At the r2SCAN+rVV10 level, the band of the Hf-N stretch of NH bonded to C and Hf (one mode per cell) at the reacting site after the step O-HfCl3* + MeNH2 → O-HfCl2(NHMe)* + HCl (earlier: HfCl4 binds at O-H and loses Cl as HCl) on α-cristobalite SiO2(101) with a single-silanol density of 4.9 nm⁻² (1.6 nm² per periodic cell) (remark: not checked against measurements; the product may have lower forms; less sure, as it couples to atoms that were held) shows a per-cell infrared absorption intensity for light polarized normal to the surface of 1.1 km/mol.